Simulation summary

TiNbGe2 [Cmmm, No. 65] / PW91 (remark: doubtful: it includes the strain energy of another functional's geometry) / ΔEf -0.33 eV atom⁻¹
NaLiNb2S6 [R3, No. 146] / DFT-PBE / calculated band gap 0.91 eV
Ti4MgZnS8 [F-43m], on the lattice of Sc4MgZnS8 / DFT-PBEsol / density of electronic states g(E) within roughly 0.4 eV on either side of the Fermi level 0.655 states/eV per atom / spin polarization near the Fermi level 44.65 %
HfTiGe2O8 [Pm, No. 6], +2.4% uniaxial strain along [010] / PW91 (remark: doubtful) / effective mass of electrons 5.36 mₑ
InBP2 [P3m1, No. 156], +2% uniaxial strain along [0001] / DFT (r2SCAN) / density of electronic states g(E) within roughly 0.2 eV on either side of the Fermi level 0.077 states/eV per atom / E(ε) − E(0) 5.659 meV/atom / axial stress under uniaxial loading (tensile positive) 4.818 GPa
YAlO3 [R-3c, No. 167], +1.5% uniaxial strain along [0001] / HSE06@PBE / calculated band gap 7.06 eV
Sr3MgSi8 [R32] / SevenNet-0 (machine-learned potential) (remark: doubtful: it relaxed to a cell whose proportions differ from the given one's by over 8%) / GH 6.16 GPa / VRH-averaged elastic modulus E 17.85 GPa / stiffness matrix element C11 70.87 GPa / stiffness matrix element C12 49.44 GPa / stiffness matrix element C13 52.50 GPa / stiffness matrix element C33 62.26 GPa
Co3NiSi4 [R3], at 6 GPa / DFT (r2SCAN) / density of electronic states g(E) within roughly 0.2 eV on either side of the Fermi level 0.367 states/eV per atom
SnGe2Si [Cm, No. 8], -1.5% uniaxial strain along [100] / PET-OMat-S (machine-learned potential) / E(ε) − E(0) 2.026 meV/atom / axial stress under uniaxial loading (tensile positive) -1.646 GPa
Pd / DFT-PBE / stiffness matrix element C44 63.09 GPa [measured: C44 = 72 GPa (fcc, 300 K)]
NbMo2 [I4/mmm, No. 139] / PET-OMAD-S (machine-learned potential) / volume 16.0 Å^3/atom
SiCO4 [P2, No. 3] / DFT-PBEsol / effective mass of electrons 0.58 mₑ